DFT results

Within rev-vdW-DF2, the reaction CoCl2* → CoCl* + Cl* on Co/Si-terminated CoSi(100) precovered with 5.1 I per nm² (1.17 nm² cell) (remark: the layer rearranges into a higher form than its reference, and a lower one may exist; the search may have missed a lower arrangement of the layer) is found to have a Co-Cl bond length in the transition state (breaking bond) of 3.15 angstrom, a ν‡ (magnitude of the imaginary frequency, fixed slab) of 59 cm^-1, a net Bader charge on the adsorbate in the activated complex of -1.04 e and a change in forward activation energy on including zero-point energy of 0.00 eV.